formula & case & functional & remark & result \\
\hline
methylated amorphous SiO$_{2}$ as a model for SiOCH, with 2.8 Si–CH$_{3}$ nm⁻² and 1.4 OH nm⁻² & reaction C4H7O2* + H2 → nPrCOOH + H* at a full inhibitor layer of butanoic acid (bound by nPrCOOH + OH* → C4H7O2* + H2O; 0.7 per nm²), surface cell area 1.45 nm², p = 10 Pa & transition-state theory on r²SCAN+rVV10 & this method missed its lab check on layers' densities and losses; one patch of a glass that a learned potential made; the slab may have a lower form & log10 of the net rate per site in s⁻¹ at 150 °C, ignoring competing reactions -15.4; log10 of the net rate per site in s⁻¹ at 250 °C, ignoring competing reactions -12.0; log10 of the net rate per site in s⁻¹ at 350 °C, ignoring competing reactions -9.7; log10 of the net rate per site in s⁻¹ at 450 °C, ignoring competing reactions -8.1 \\
surface-hydroxylated (-111)-oriented monoclinic HfO$_{2}$ carrying 2.3 terminally bound and 2.3 bridged OH per nm² & reaction Ru(EtCp)2 → Ru(EtCp)* + EtCp* (Ru(EtCp)2 = bis(ethylcyclopentadienyl)ruthenium), surface cell area 1.31 nm², p = 10 Pa & transition-state theory on ωB97M-V//r²SCAN+rVV10 & r2SCAN+rVV10 missed its lab check on sticking probabilities; the product can fall back, so it assumes a further step that takes 1 s; with estimated vibrations & log10 of the net rate per site in s⁻¹ at 150 °C, ignoring competing reactions -22.4; log10 of the net rate per site in s⁻¹ at 250 °C, ignoring competing reactions -20.8; log10 of the net rate per site in s⁻¹ at 350 °C, ignoring competing reactions -19.7; log10 of the net rate per site in s⁻¹ at 450 °C, ignoring competing reactions -18.9 \\
clean (100) surface of TiN & reaction RuO4 → RuO3* + O* at a full inhibitor layer of diethyl sulfide (bound by Et2S → C2H5S* + C2H5*; 2.2 per nm²), surface cell area 1.78 nm², p = 10 Pa & transition-state theory on optB88-vdW//r²SCAN+rVV10 & not checked against measurements; an unconfirmed saddle; its electronic state is in doubt; other bonds change too; with estimated vibrations & log10 of the net rate per site in s⁻¹ at 150 °C, ignoring competing reactions 4.3; log10 of the net rate per site in s⁻¹ at 250 °C, ignoring competing reactions 4.2; log10 of the net rate per site in s⁻¹ at 350 °C, ignoring competing reactions 4.2 \\
clean Cu(111) & reaction NiCp2 → C10H9Ni* + H* (by C-H scission; NiCp2 = bis(cyclopentadienyl)nickel) at a full inhibitor layer of aniline (bound by aniline → C6H6N* + ½ H2; 5.4 per nm²), surface cell area 1.48 nm², p = 10 Pa & transition-state theory on optB88-vdW//r²SCAN+rVV10 & not checked against measurements; a surface atom is drawn up, over an unknown barrier; from a constrained structure, not a true saddle; its electronic state is in doubt; the final products' energy is unknown; with estimated vibrations & log10 of the net rate per site in s⁻¹ at 150 °C, ignoring competing reactions -27.6; log10 of the net rate per site in s⁻¹ at 250 °C, ignoring competing reactions -22.3; log10 of the net rate per site in s⁻¹ at 350 °C, ignoring competing reactions -18.6 \\
Ge(100)-(2×1), with one H on each dimer atom & reaction Ge-H* + AsH3 → Ge-AsH2* + H2, 1.28 nm² cell, gas at 10 Pa & transition-state theory on r²SCAN+rVV10 & this method missed its lab check on sticking probabilities; a lower path may exist & log10 of the net rate per site in s⁻¹ at 150 °C, ignoring competing reactions -17.8; log10 of the net rate per site in s⁻¹ at 250 °C, ignoring competing reactions -14.0; log10 of the net rate per site in s⁻¹ at 350 °C, ignoring competing reactions -11.4; log10 of the net rate per site in s⁻¹ at 450 °C, ignoring competing reactions -9.5 \\
amorphous Si$_{2}$N$_{2}$O (1.7 NH$_{2}$/nm², 3.4 OH/nm², 3.4 NH/nm²) & reaction N-H* + Ru(PhEt)(Et-chd) → N-Ru(Et-chd)(PhEt·H)* (Ru(PhEt)(Et-chd) = (1-ethyl-1,4-cyclohexadiene)(ethylbenzene)ruthenium), surface cell area 1.18 nm², p = 10 Pa & transition-state theory on HSE06-D3(BJ)//r²SCAN+rVV10 & r2SCAN+rVV10 missed its lab check on sticking probabilities; a lower path may exist; crowded by its periodic images; its edge-sharing tetrahedra may be unusually reactive; one patch of a glass that a learned potential made; the product can fall back, so it assumes a further step that takes 1 s; the slab has a lower form; with estimated vibrations & log10 of the net rate per site in s⁻¹ at 150 °C, ignoring competing reactions -20.9; log10 of the net rate per site in s⁻¹ at 250 °C, ignoring competing reactions -20.0; log10 of the net rate per site in s⁻¹ at 350 °C, ignoring competing reactions -19.4; log10 of the net rate per site in s⁻¹ at 450 °C, ignoring competing reactions -18.9 \\
bare TiSi$_{2}$(001) in the C54 phase & reaction HfCp(OMe)3 → Hf(C5H5)(OMe)2* + OMe* (HfCp(OMe)3 = (cyclopentadienyl)trimethoxohafnium), surface cell area 1.57 nm², p = 10 Pa & transition-state theory on optB88-vdW//r²SCAN+rVV10 & r2SCAN+rVV10 missed its lab check on sticking probabilities; other bonds change too; the product can fall back, so it assumes a further step that takes 1 s; the slab has a lower form & log10 of the net rate per site in s⁻¹ at 150 °C, ignoring competing reactions 0.3; log10 of the net rate per site in s⁻¹ at 250 °C, ignoring competing reactions 0.4; log10 of the net rate per site in s⁻¹ at 350 °C, ignoring competing reactions 0.4; log10 of the net rate per site in s⁻¹ at 450 °C, ignoring competing reactions 0.5 \\
clean Co(0001) & reaction CoCp(CO)2 → Co(CO)2* + C5H5* (CoCp(CO)2 = dicarbonyl(cyclopentadienyl)cobalt) at a full inhibitor layer of acetylacetone (enol) (bound by Hacac → C5H7O2* + ½ H2; 2.7 per nm²), surface cell area 1.47 nm², p = 10 Pa & transition-state theory on rev-vdW-DF2//r²SCAN+rVV10 & not checked against measurements; a higher saddle may lie on the way; an unconfirmed saddle; the inhibitors move aside, over an unknown barrier; the product can fall back, so it assumes a further step that takes 1 s; with estimated vibrations & log10 of the net rate per site in s⁻¹ at 150 °C, ignoring competing reactions -24.8; log10 of the net rate per site in s⁻¹ at 250 °C, ignoring competing reactions -20.8; log10 of the net rate per site in s⁻¹ at 350 °C, ignoring competing reactions -19.6 \\
clean Pt(111) & reaction MoO2Cl2 → MoO2Cl* + Cl* at a full inhibitor layer of butylphosphonic acid (bound by BuPO3H2 → PC4H10O3* + ½ H2; 4.8 per nm²), surface cell area 1.67 nm², p = 10 Pa & transition-state theory on rev-vdW-DF2//r²SCAN+rVV10 & not checked against measurements; from a constrained structure, not a true saddle; the product can fall back, so it assumes a further step that takes 1 s; the top may be a constrained point on the way into the layer; with estimated vibrations & log10 of the net rate per site in s⁻¹ at 250 °C, ignoring competing reactions -16.6; log10 of the net rate per site in s⁻¹ at 400 °C, ignoring competing reactions -15.8; log10 of the net rate per site in s⁻¹ at 550 °C, ignoring competing reactions -15.2 \\
amorphous InGaZnO4 with 6.9 OH per nm² & reaction Ru(tmm)(CO)3 → Ru(tmm)(CO)2* + CO (Ru(tmm)(CO)3 = tricarbonyl(trimethylenemethane)ruthenium) at a full inhibitor layer of aniline (bound by aniline + OH* → C6H6N* + H2O; 4.3 per nm²), 1.16 nm² cell, gas at 10 Pa & transition-state theory on r²SCAN+rVV10 & not checked against measurements; from a constrained structure, not a true saddle; one patch of a glass that a learned potential made; the final products' energy is unknown; the slab has a lower form; with estimated vibrations & log10 of the net rate per site in s⁻¹ at 150 °C, ignoring competing reactions -50.4; log10 of the net rate per site in s⁻¹ at 250 °C, ignoring competing reactions -40.9; log10 of the net rate per site in s⁻¹ at 350 °C, ignoring competing reactions -34.4 \\
amorphous Si$_{3}$N$_{4}$ with 4.3 NH$_{2}$ and 4.3 NH per 100 Å² of surface & reaction [C9H21NO3Si]H* + HfCl4 → [C9H21NO3Si]HfCl3* + HCl at a full inhibitor layer of (3-aminopropyl)triethoxysilane (bound by APTES → SiC9H22NO3* + H*; 1.7 per nm²), less one molecule per cell,, surface cell area 1.16 nm², p = 10 Pa & transition-state theory on optB88-vdW//r²SCAN+rVV10 & not checked against measurements; its edge-sharing tetrahedra may be unusually reactive; no saddle was found; one patch of a glass that a learned potential made; the products lie above the transition state; the slab has a lower form; with estimated vibrations & log10 of the net rate per site in s⁻¹ at 150 °C, ignoring competing reactions -7.9; log10 of the net rate per site in s⁻¹ at 250 °C, ignoring competing reactions -3.2; log10 of the net rate per site in s⁻¹ at 350 °C, ignoring competing reactions -0.1 \\
bare cubic TaN(100), distorted & reaction EtOH → OEt* + H* (by O-H scission, on the surface's metal atoms; EtOH = ethanol), surface cell area 1.54 nm², p = 10 Pa & transition-state theory on optB88-vdW//r²SCAN+rVV10 & r2SCAN+rVV10 missed its lab check on sticking probabilities; a structure isn't fully relaxed; its electronic state is in doubt; the ideal slab's distortion is peculiar to this cell & log10 of the net rate per site in s⁻¹ at 150 °C, ignoring competing reactions 4.6; log10 of the net rate per site in s⁻¹ at 250 °C, ignoring competing reactions 4.5; log10 of the net rate per site in s⁻¹ at 350 °C, ignoring competing reactions 4.3; log10 of the net rate per site in s⁻¹ at 450 °C, ignoring competing reactions 4.0 \\
wurtzite CoO(0001) with 5.7 bridging OH per nm² (a model of cobalt's native oxide) & reaction MoCl5 → MoCl4* + Cl* at a full inhibitor layer of butylphosphonic acid (bound by BuPO3H2 → PC4H10O3* + H*; 2.8 per nm²), 1.40 nm² cell, gas at 10 Pa & transition-state theory on HSE06-D3(BJ)//r²SCAN+rVV10 & not checked against measurements; a product has no bond to the surface, and might desorb; from a constrained structure, not a true saddle; other bonds change too; the product can fall back, so it assumes a further step that takes 1 s; with estimated vibrations & log10 of the net rate per site in s⁻¹ at 250 °C, ignoring competing reactions 0.3; log10 of the net rate per site in s⁻¹ at 400 °C, ignoring competing reactions 0.3; log10 of the net rate per site in s⁻¹ at 550 °C, ignoring competing reactions 0.1 \\
NH$_{2}$/H-terminated Si(100)-(2×1) (one of each per dimer, all NH$_{2}$ on the same side of the dimer row) & reaction Si-H* + HfCp(NMe2)3 → Si-Hf(C5H5)(NMe2)2* + HNMe2 (HfCp(NMe2)3 = (cyclopentadienyl)tris(dimethylamido)hafnium), surface cell area 1.18 nm², p = 10 Pa & transition-state theory on ωB97M-V//r²SCAN+rVV10 & r2SCAN+rVV10 missed its lab check on sticking probabilities; a lower path may exist; with estimated vibrations & log10 of the net rate per site in s⁻¹ at 150 °C, ignoring competing reactions -7.3; log10 of the net rate per site in s⁻¹ at 250 °C, ignoring competing reactions -6.9; log10 of the net rate per site in s⁻¹ at 350 °C, ignoring competing reactions -6.6; log10 of the net rate per site in s⁻¹ at 450 °C, ignoring competing reactions -6.3 \\
bare Mo(110) & reaction MoF6 → MoF4* + F* + F* at a full inhibitor layer of ethanol (bound by EtOH → C2H5O* + ½ H2; 5.9 per nm²), 1.54 nm² cell, gas at 10 Pa & transition-state theory on r²SCAN+rVV10 & not checked against measurements; an upper limit; the adsorbed precursor is ionized, so this holds only at about one per cell; the inhibitors move aside, over an unknown barrier; with estimated vibrations & log10 of the net rate per site in s⁻¹ at 250 °C, ignoring competing reactions 4.2; log10 of the net rate per site in s⁻¹ at 400 °C, ignoring competing reactions 4.1; log10 of the net rate per site in s⁻¹ at 550 °C, ignoring competing reactions 4.1 \\
clean W(110) & reaction [C4H11O3Si]H* + Hf(NMe2)4 → [C4H11O3Si]Hf(NMe2)3* + HNMe2 (Hf(NMe2)4 = tetrakis(dimethylamido)hafnium) at a full inhibitor layer of butyltrihydroxysilane (bound by Si(nBu)(OH)3 → SiC4H11O3* + ½ H2; 5.4 per nm²), surface cell area 1.48 nm², p = 10 Pa & transition-state theory on r²SCAN+rVV10 & not checked against measurements; from a constrained structure, not a true saddle; the final products' energy is unknown; with estimated vibrations & log10 of the net rate per site in s⁻¹ at 150 °C, ignoring competing reactions -44.4; log10 of the net rate per site in s⁻¹ at 250 °C, ignoring competing reactions -37.2; log10 of the net rate per site in s⁻¹ at 350 °C, ignoring competing reactions -32.3 \\
amorphous MoO$_{3}$ surface bearing 4.1 OH groups per square nanometer, a model of the native oxide on Mo metal & reaction O-H* + Ru(tmm)(CO)3 → O-Ru(CO)3(tmm·H)* (Ru(tmm)(CO)3 = tricarbonyl(trimethylenemethane)ruthenium) at a full inhibitor layer of aniline (bound by aniline + OH* → C6H6N* + H2O; 2.7 per nm²), less one molecule per cell,, surface cell area 1.46 nm², p = 10 Pa & transition-state theory on HSE06-D3(BJ)//r²SCAN+rVV10 & not checked against measurements; a structure isn't fully relaxed; from a constrained structure, not a true saddle; one patch of a glass that a learned potential made; the product can fall back, so it assumes a further step that takes 1 s; with estimated vibrations & log10 of the net rate per site in s⁻¹ at 150 °C, ignoring competing reactions -9.1; log10 of the net rate per site in s⁻¹ at 250 °C, ignoring competing reactions -9.9; log10 of the net rate per site in s⁻¹ at 350 °C, ignoring competing reactions -10.5 \\
clean CoSi$_{2}$(111) terminated by a Si-Co-Si trilayer & reaction Hf(NMe2)4 → C8H23HfN4* + H* (by C-H scission; Hf(NMe2)4 = tetrakis(dimethylamido)hafnium) at a full inhibitor layer of aniline (bound by aniline → C6H6N* + H*; 3.6 per nm²), less one molecule per cell,, surface cell area 1.10 nm², p = 10 Pa & transition-state theory on rev-vdW-DF2//r²SCAN+rVV10 & not checked against measurements; an unconfirmed saddle; assumes that the H is carried off; with estimated vibrations & log10 of the net rate per site in s⁻¹ at 150 °C, ignoring competing reactions -11.3; log10 of the net rate per site in s⁻¹ at 250 °C, ignoring competing reactions -10.8; log10 of the net rate per site in s⁻¹ at 350 °C, ignoring competing reactions -10.5 \\
bare WC(0001), ending in W & reaction [C6H6N]* + Ru(tmm)(CO)3 → [C6H6N]Ru(tmm)(CO)2* + CO (Ru(tmm)(CO)3 = tricarbonyl(trimethylenemethane)ruthenium) at a full inhibitor layer of aniline (bound by aniline → C6H6N* + ½ H2; 3.4 per nm²), less one molecule per cell,, 0.88 nm² cell, gas at 10 Pa & transition-state theory on optB88-vdW//r²SCAN+rVV10 & not checked against measurements; from a constrained structure, not a true saddle; the layer has a lower form; with estimated vibrations & log10 of the net rate per site in s⁻¹ at 150 °C, ignoring competing reactions -16.2; log10 of the net rate per site in s⁻¹ at 250 °C, ignoring competing reactions -10.6; log10 of the net rate per site in s⁻¹ at 350 °C, ignoring competing reactions -7.7 \\
clean Ru(0001) & reaction Ru(tmm)(CO)3 → Ru(tmm)(CO)2* + CO* (Ru(tmm)(CO)3 = tricarbonyl(trimethylenemethane)ruthenium) at a full inhibitor layer of phenol (bound by phenol → C6H5O* + ½ H2; 2.5 per nm²), surface cell area 1.57 nm², p = 10 Pa & transition-state theory on rev-vdW-DF2//r²SCAN+rVV10 & not checked against measurements; from a constrained structure, not a true saddle; the inhibitors move aside, over an unknown barrier; the product can fall back, so it assumes a further step that takes 1 s; the top may be a constrained point on the way into the layer; with estimated vibrations & log10 of the net rate per site in s⁻¹ at 150 °C, ignoring competing reactions -14.8; log10 of the net rate per site in s⁻¹ at 250 °C, ignoring competing reactions -13.9; log10 of the net rate per site in s⁻¹ at 350 °C, ignoring competing reactions -13.9 \\
hydroxylated monoclinic ZrO2(-111), with 4.5 bridging OH per nm², carrying the product of O-H* + MoCp2H2 → O-MoH2(C5H5)* + CpH & reaction MoH2(C5H5)* + H2 → MoH3* + CpH, surface cell area 1.33 nm², p = 10 Pa & transition-state theory on r²SCAN+rVV10 & not checked against measurements; the saddle covers only part of the step & log10 of the net rate per site in s⁻¹ at 150 °C, ignoring competing reactions -12.9; log10 of the net rate per site in s⁻¹ at 250 °C, ignoring competing reactions -9.1; log10 of the net rate per site in s⁻¹ at 350 °C, ignoring competing reactions -6.5; log10 of the net rate per site in s⁻¹ at 450 °C, ignoring competing reactions -4.6 \\
amorphous TiO$_{2}$ slab with a surface OH density of 4.1 nm⁻² after a single ligand exchange between (NtBu)2(NMe2)2Mo and O-H* giving O-Mo(NtBu)2(NMe2)* and Me2NH & reaction Mo(NtBu)2(NMe2)* + H2 → MoH(NtBu)(NHtBu)(NMe2)* (with further changes of bonds), surface cell area 1.46 nm², p = 10 Pa & transition-state theory on ωB97M-V//r²SCAN+rVV10 & not checked against measurements; one patch of a glass that a learned potential made; other bonds change too; the precursor's own reaction is doubtful; the product can fall back, so it assumes a further step that takes 1 s; with estimated vibrations & log10 of the net rate per site in s⁻¹ at 150 °C, ignoring competing reactions -2.3; log10 of the net rate per site in s⁻¹ at 250 °C, ignoring competing reactions -1.4; log10 of the net rate per site in s⁻¹ at 350 °C, ignoring competing reactions -1.8; log10 of the net rate per site in s⁻¹ at 450 °C, ignoring competing reactions -3.2 \\
Si0.5Ge0.5(100), with OH on each dimer's Si and H on its Ge, on alternate sides of the row & reaction Ge-H* + RuO4 → Ge-(RuO4·H)*, 1.22 nm² cell, gas at 10 Pa & transition-state theory on r²SCAN+rVV10 & this method missed its lab check on sticking probabilities; a lower, reacted state exists; an electron probably moves on adsorption; its electronic state is in doubt; one random arrangement of the alloy & log10 of the net rate per site in s⁻¹ at 150 °C, ignoring competing reactions 4.3; log10 of the net rate per site in s⁻¹ at 250 °C, ignoring competing reactions 4.2; log10 of the net rate per site in s⁻¹ at 350 °C, ignoring competing reactions 4.2; log10 of the net rate per site in s⁻¹ at 450 °C, ignoring competing reactions 4.0 \\
amorphous Al$_{2}$O$_{3}$ surface with an OH density of 7.2 nm⁻² & reaction O-H* + SiHCl3 → O-SiCl3* + H2, surface cell area 1.11 nm², p = 10 Pa & transition-state theory on rev-vdW-DF2//r²SCAN+rVV10 & this method missed its lab check on sticking probabilities; a higher saddle may lie on the way; includes a surface proton's move; one patch of a glass that a learned potential made; other bonds change too; the slab has a lower form & log10 of the net rate per site in s⁻¹ at 150 °C, ignoring competing reactions 0.9; log10 of the net rate per site in s⁻¹ at 250 °C, ignoring competing reactions 0.5; log10 of the net rate per site in s⁻¹ at 350 °C, ignoring competing reactions 0.2; log10 of the net rate per site in s⁻¹ at 450 °C, ignoring competing reactions 0.0 \\
Cu2O(100) with 5.6 bridging OH per nm² (a model of copper's native oxide), carrying the product of O-H* + MoOCl4 → O-MoOCl3* + HCl & reaction MoOCl3* + H2 → MoHCl3(OH)*, 1.43 nm² cell, gas at 10 Pa & transition-state theory on rev-vdW-DF2//r²SCAN+rVV10 & not checked against measurements; the precursor's own reaction is doubtful; the product can fall back, so it assumes a further step that takes 1 s; with estimated vibrations & log10 of the net rate per site in s⁻¹ at 150 °C, ignoring competing reactions -20.9; log10 of the net rate per site in s⁻¹ at 250 °C, ignoring competing reactions -19.2; log10 of the net rate per site in s⁻¹ at 350 °C, ignoring competing reactions -18.0; log10 of the net rate per site in s⁻¹ at 450 °C, ignoring competing reactions -17.1 \\
amorphous WO3 with 4.1 OH per nm² (a model of tungsten's native oxide), carrying the product of O-H* + Ru(dmpd)2 → O-Ru(dmpd)* + Hdmpd & reaction Ru(dmpd)* + H2 → RuH* + Hdmpd, surface cell area 1.46 nm², p = 10 Pa & transition-state theory on rev-vdW-DF2//r²SCAN+rVV10 & not checked against measurements; a structure isn't fully relaxed; one patch of a glass that a learned potential made; the precursor's own reaction is doubtful; the product can fall back, so it assumes a further step that takes 1 s & log10 of the net rate per site in s⁻¹ at 150 °C, ignoring competing reactions -8.9; log10 of the net rate per site in s⁻¹ at 250 °C, ignoring competing reactions -9.3; log10 of the net rate per site in s⁻¹ at 350 °C, ignoring competing reactions -9.6; log10 of the net rate per site in s⁻¹ at 450 °C, ignoring competing reactions -9.8 \\
amorphous Ta$_{2}$O$_{5}$ surface with an OH density of 4.7 nm⁻² & reaction O-H* + MoCl5 → O-MoCl4* + HCl at a full inhibitor layer of ethanol (bound by EtOH + OH* → C2H5O* + H2O; 4.7 per nm²), less one molecule per cell,, surface cell area 1.27 nm², p = 10 Pa & transition-state theory on optB88-vdW//r²SCAN+rVV10 & not checked against measurements; a surface atom is drawn up, over an unknown barrier; from a constrained structure, not a true saddle; one patch of a glass that a learned potential made; the inhibitors move aside, over an unknown barrier; the slab has a lower form; the top may be a constrained point on the way into the layer; with estimated vibrations & log10 of the net rate per site in s⁻¹ at 250 °C, ignoring competing reactions 2.9; log10 of the net rate per site in s⁻¹ at 400 °C, ignoring competing reactions 2.4; log10 of the net rate per site in s⁻¹ at 550 °C, ignoring competing reactions 2.1 \\
disordered RuO2 layer on Ru(0001), with 3.8 OH per nm² (a model of ruthenium's native oxide) & reaction O-H* + Ru(EtCp)2 → O-Ru(EtCp)* + EtCpH (Ru(EtCp)2 = bis(ethylcyclopentadienyl)ruthenium) at a full inhibitor layer of pyridine (bound by pyridine → pyridine*; 1.9 per nm²), less one molecule per cell,, 1.57 nm² cell, gas at 10 Pa & transition-state theory on r²SCAN+rVV10 & not checked against measurements; one patch of a glass that a learned potential made; with estimated vibrations & log10 of the net rate per site in s⁻¹ at 150 °C, ignoring competing reactions -10.8; log10 of the net rate per site in s⁻¹ at 250 °C, ignoring competing reactions -6.7; log10 of the net rate per site in s⁻¹ at 350 °C, ignoring competing reactions -5.2 \\